Computed values

* orthorhombic ZnGeO$_{3}$ in Pnma, #62: r2SCAN bulk over shear modulus 1.98, longitudinal sound speed 7.64 km/s, transverse sound speed 4.20 km/s, mean sound speed 4.68 km/s, Debye temperature 663 K, minimum lattice thermal conductivity 2.0 W/(m K)
* monoclinic Zr$_{2}$TiC$_{2}$ in C2/m, #12: r2SCAN (remark: metallic, and in good metals electrons carry most of the heat) bulk over shear modulus 1.45, longitudinal sound speed 7.59 km/s, transverse sound speed 4.55 km/s, mean sound speed 5.03 km/s, Debye temperature 614 K, minimum lattice thermal conductivity 1.6 W/(m K)
* monoclinic K$_{2}$MoO$_{4}$ in C2/m, #12: r2SCAN bulk over shear modulus 3.06, longitudinal sound speed 3.88 km/s, transverse sound speed 1.85 km/s, mean sound speed 2.08 km/s, Debye temperature 236 K, minimum lattice thermal conductivity 0.61 W/(m K)
* orthorhombic ordered Hf$_{0.5}$Zr$_{0.5}$PS in Imm2, #44: r2SCAN (remark: metallic, and in good metals electrons carry most of the heat) bulk over shear modulus 1.54, longitudinal sound speed 6.13 km/s, transverse sound speed 3.61 km/s, mean sound speed 4.00 km/s, Debye temperature 456 K, minimum lattice thermal conductivity 1.1 W/(m K)
* NbRhGe in Pnma: r2SCAN (remark: metallic, and in good metals electrons carry most of the heat) bulk over shear modulus 2.24, longitudinal sound speed 6.05 km/s, transverse sound speed 3.20 km/s, mean sound speed 3.58 km/s, Debye temperature 428 K, minimum lattice thermal conductivity 1.1 W/(m K)
* monoclinic La$_{4}$In in P2$_{1}$/c, #14: r2SCAN (remark: metallic, and in good metals electrons carry most of the heat) bulk over shear modulus 3.96, longitudinal sound speed 2.60 km/s, transverse sound speed 1.13 km/s, mean sound speed 1.28 km/s, Debye temperature 118 K, minimum lattice thermal conductivity 0.26 W/(m K)
* Ca3Mn2W2O12 in P1: r²SCAN+U bulk over shear modulus 1.82, longitudinal sound speed 6.53 km/s, transverse sound speed 3.68 km/s, mean sound speed 4.09 km/s, Debye temperature 534 K, minimum lattice thermal conductivity 1.5 W/(m K)
* tetragonal Ba$_{2}$Mn$_{3}$As$_{2}$O$_{2}$ in I4/mmm, #139: r2SCAN (remark: metallic, and in good metals electrons carry most of the heat) bulk over shear modulus 1.43, longitudinal sound speed 4.59 km/s, transverse sound speed 2.76 km/s, mean sound speed 3.05 km/s, Debye temperature 337 K, minimum lattice thermal conductivity 0.77 W/(m K)
* CoPd2 in Immm: r2SCAN (remark: metallic, and in good metals electrons carry most of the heat) bulk over shear modulus 2.92, longitudinal sound speed 4.83 km/s, transverse sound speed 2.34 km/s, mean sound speed 2.63 km/s, Debye temperature 326 K, minimum lattice thermal conductivity 0.92 W/(m K)
* orthorhombic Ta$_{5}$VRu$_{6}$ in Immm, #71: r2SCAN (remark: metallic, and in good metals electrons carry most of the heat) bulk over shear modulus 2.60, longitudinal sound speed 5.25 km/s, transverse sound speed 2.65 km/s, mean sound speed 2.97 km/s, Debye temperature 355 K, minimum lattice thermal conductivity 0.95 W/(m K)
* Fe5Co4Ge in C2/m: r2SCAN (remark: metallic, and in good metals electrons carry most of the heat) bulk over shear modulus 1.70, longitudinal sound speed 6.25 km/s, transverse sound speed 3.59 km/s, mean sound speed 3.99 km/s, Debye temperature 526 K, minimum lattice thermal conductivity 1.5 W/(m K)
* orthorhombic Sr$_{2}$PdCuAs$_{4}$ in Amm2, #38: r2SCAN (remark: metallic, and in good metals electrons carry most of the heat) bulk over shear modulus 2.58, longitudinal sound speed 4.22 km/s, transverse sound speed 2.13 km/s, mean sound speed 2.39 km/s, Debye temperature 256 K, minimum lattice thermal conductivity 0.61 W/(m K)
* Pt3Cu2Ga in Cmmm: r2SCAN (remark: metallic, and in good metals electrons carry most of the heat) bulk over shear modulus 3.24, longitudinal sound speed 4.36 km/s, transverse sound speed 2.04 km/s, mean sound speed 2.29 km/s, Debye temperature 285 K, minimum lattice thermal conductivity 0.82 W/(m K)
* monoclinic Nb$_{4}$W$_{3}$Mo$_{4}$ in C2/m, #12: r2SCAN (remark: metallic, and in good metals electrons carry most of the heat) bulk over shear modulus 2.50, longitudinal sound speed 5.64 km/s, transverse sound speed 2.88 km/s, mean sound speed 3.22 km/s, Debye temperature 377 K, minimum lattice thermal conductivity 0.98 W/(m K)
* half-Heusler MnCoSb in F-43m, #216: r2SCAN (remark: metallic, and in good metals electrons carry most of the heat) bulk over shear modulus 1.68, longitudinal sound speed 4.85 km/s, transverse sound speed 2.79 km/s, mean sound speed 3.10 km/s, Debye temperature 361 K, minimum lattice thermal conductivity 0.89 W/(m K)
* K4BaV6O18 in R3c: r2SCAN bulk over shear modulus 1.85, longitudinal sound speed 4.05 km/s, transverse sound speed 2.27 km/s, mean sound speed 2.53 km/s, Debye temperature 291 K, minimum lattice thermal conductivity 0.72 W/(m K)